Calculated properties

According to mBJ, palmierite-type O8P2Sr3 ((0001) in-plane biaxial strain of +1.6%, no out-of-plane cell relaxation) has a hole mass (harmonic mean over directions) of 2.507 m_e. At the PBE+D3 level, ordered Mg0.5Zn0.5SiN2 (space group P21, monoclinic) (uniaxially strained by +0.8% along [100]) (remark: doubtful) shows a hole mass (harmonic mean over directions) of 1.263 m_e. According to rev-vdW-DF2, PbSSeSn (space group Pm, monoclinic) (uniaxially strained by -2.25% along [010]) (remark: doubtful: the k-points may have missed a band edge, or a crossing of bands) has a hole mass (harmonic mean over directions) of 0.487 m_e. At the PW91 level, BaCaHf2O6 (space group I4mm) (remark: doubtful) shows a hole mass (harmonic mean over directions) of 1.440 m_e.